According to r2SCAN+rVV10, the reaction Si-Si + NH3 → Si-NH2 + H-Si of one molecule with one Si-Si bond in Si₅₂N₅₆H₁₆ model of Si-rich a-SiN:H with 13% hydrogen content (one representative reaction site, Si(a)–Si(b) = 2.36 Å, attacked Si(a) bonded to 1 H, 2 N, 1 Si, leaving Si(b) bonded to 3 N, 1 Si, ∠Si(a)–Si(b)–X = 104°, 107°, 116°) (remark: barely checked against measurements; the glass is a bond-switching model; probably about 0.2 eV too low, to judge by coupled cluster on molecules) has a barrier height ΔE‡ relative to the infinitely separated molecule and glass of 2.26 eV and a barrier height from the molecule's lowest-energy configuration adjacent to the bond of 1.31 eV. According to r2SCAN on r2SCAN+rVV10 geometries, the reaction Sr-O + H2 → Sr-H + H-O of one molecule with one Sr-O bond in amorphous phase of SrTiO₃ (one scissile bond of 2.54 Å picked for a low-energy TS, attacked Sr centre bearing 7 O, departing O bearing 1 Ti and 3 Sr at 100°, 104° and 146° to the scissile bond) (remark: barely checked against measurements; a learned potential made the glass; other bonds change too; probably about 0.2 eV too low, to judge by coupled cluster on molecules; the search is unsure in glasses with a metal; reducing the cations instead may be far more favourable; the attacked bond doesn't fully break) has a barrier height ΔE‡ relative to the infinitely separated molecule and glass of 0.39 eV. At the r2SCAN on r2SCAN+rVV10 geometries level, the reaction Ta-N + H2 → Ta-H + H-N of one molecule with one Ta-N bond in amorphous phase of Ta₃N₅ (on average for 3 bonds taken as representative) (remark: barely checked against measurements; a learned potential made the glass; probably about 0.2 eV too low, to judge by coupled cluster on molecules; the search is unsure in glasses with a metal; many such bonds gave no path; at some sites the attacked bond doesn't fully break) shows a barrier height ΔE‡ relative to the infinitely separated molecule and glass of 2.02 eV. At the r2SCAN+rVV10 level, the reaction Si-O + H2S → Si-SH + H-O of one molecule with one Si-O bond in Si₃₀C₁₀O₅₅H₃₀ model of organosilicate glass (SiCOH) with a methyl-to-silicon ratio of 1:3 (one site chosen for a low-lying TS, d(Si–O) = 1.62 Å, ∠Si–O–Si = 122°, 4 O on the attacked Si, 2 Si on the leaving O) (remark: barely checked against measurements; the glass is a bond-switching model; probably about 0.2 eV too low, to judge by coupled cluster on molecules) shows a barrier height ΔE‡ relative to the infinitely separated molecule and glass of 1.15 eV and a barrier height from the molecule's lowest-energy configuration adjacent to the bond of 1.58 eV. At the r2SCAN on r2SCAN+rVV10 geometries level, the reaction Ge-S + HBr → Ge-Br + H-S of one molecule with one Ge-S bond in amorphous phase of GeS₂ (one site chosen for a low-lying TS, d(Ge–S) = 2.21 Å, ∠Ge–S–Ge = 99°, 4 S on the attacked Ge, 2 Ge on the leaving S) (remark: barely checked against measurements; a learned potential made the glass; probably about 0.2 eV too low, to judge by coupled cluster on molecules; the attacked bond doesn't fully break) shows a barrier height ΔE‡ relative to the infinitely separated molecule and glass of 0.31 eV and a barrier height from the molecule's lowest-energy configuration adjacent to the bond of 0.46 eV. According to rev-vdW-DF2 on r2SCAN+rVV10 geometries, the reaction Si-Si + NH3 → Si-NH2 + H-Si of one molecule with one Si-Si bond in amorphous Si₄₀O₇₀ (SiOₓ, x = 1.75) (one typical bond, r = 2.32 Å, attacked Si with CN_O = 3 and CN_Si = 1, leaving Si with CN_O = 2 and CN_Si = 2, leaving-atom angles to the bond 106°/106°/117°) (remark: barely checked against measurements; the glass is a bond-switching model; probably about 0.2 eV too low, to judge by coupled cluster on molecules; the search may have missed a lower form) has a barrier height ΔE‡ relative to the infinitely separated molecule and glass of 2.77 eV. At the r2SCAN on r2SCAN+rVV10 geometries level, the reaction Ca-O + NH3 → Ca-NH2 + H-O of one molecule with one Ca-O bond in amorphous phase of CaMgSi₂O₆ (for cleavage of one typical Ca–O bond of length 2.41 Å, Ca center bound to 7 O, departing O bound to 1 Si and 3 Ca, angles at O of 98°, 101° and 161° to the bond) (remark: barely checked against measurements; a learned potential made the glass; other bonds change too; probably about 0.2 eV too low, to judge by coupled cluster on molecules; the search is unsure in glasses with a metal; the attacked bond doesn't fully break; includes a lasting rearrangement of the glass) shows a barrier height ΔE‡ relative to the infinitely separated molecule and glass of 1.66 eV. At the r2SCAN+rVV10 level, the reaction Si-O + H2S → Si-SH + H-O of one molecule with one Si-O bond in CH₂-bridged OSG (SiCOH) with CH₂ at 25% of the bridging sites (modeled as Si₃₂C₁₆O₄₈H₃₂) (attack at the Si of one SiO4 unit, 1.62 Å bond picked for low final-state energy, leaving O shared by 2 Si with a bridging angle of 131°) (remark: barely checked against measurements; the glass is a bond-switching model; probably about 0.2 eV too low, to judge by coupled cluster on molecules) shows a barrier height ΔE‡ relative to the infinitely separated molecule and glass of 2.35 eV and a barrier height from the molecule's lowest-energy configuration adjacent to the bond of 2.79 eV.